Simulation summary

r2SCAN+rVV10 gives a bilayer of BiTeBr (Te-Bi-Br from the bottom) on BiTeBr (Br-Bi-Te from the bottom) with its upper layer shifted 5/6 of the cell's long diagonal from AcB BaC stacking (sites lettered from the bottom, anions in capitals, AcB CbA is at 1/3) (remark: not checked against measurements) a relative energy with respect to AcB CbA stacking of 56.27 meV per unit cell and a spacing of the atomic planes bounding the van der Waals gap of 3.778 Å.